VTeSe [P-3m1], with the lattice vectors of SnTeSe | HSE06 | largest spin moment on one atom: 2.001 μB
Al$_{7}$PSb$_{6}$ [I-4m2] | PBEsol | transverse speed of sound in a polycrystal: 2.737 km/s | elastic Debye temperature: 299.6 K
Co$_{3}$Ni$_{2}$ [P4/mmm] | r2SCAN+rVV10 | formation energy: -0.02 eV/atom
Hf$_{5}$ZrSe$_{3}$ [R3] | PBEsol (remark: without LO-TO splitting) | highest zone-center phonon frequency: 236 cm-1
MgCdZn2O4 [Pm] | PBEsol (remark: doubtful: the k-mesh, or the interpolation on it, may be too coarse) | mean electronic relative permittivity: 5.142
KB$_{6}$ [Pm-3m] | PET-OMAD-S (machine-learned potential) | bulk modulus: 118 GPa
CuBeSe$_{2}$ [I-42d], under uniaxial strain of +0.5% in the [110] direction | HSE06 | computed band gap: 0.00 eV
MnCr$_{3}$Te$_{4}$ [P-42m] | PBEsol (remark: without LO-TO splitting) | highest zone-center phonon frequency: 266 cm-1
cubic Cu$_{3}$N, -1.6% (110) biaxial strain | PBEsol | energy relative to the unstrained cell: 4.010 meV/atom | mean in-plane stress, positive in tension: -3.052 GPa
BeSiSb$_{2}$ [Aem2] | PBEsol | volume: 24.3 Å³/atom
L10 MnGa [P4/mmm] | OFR2 (remark: not the ground state) | net magnetic moment: 0.00 μB/atom
Pb$_{3}$SiO [Pm-3m] | RPA@r2SCAN | formation energy: -0.04 eV/atom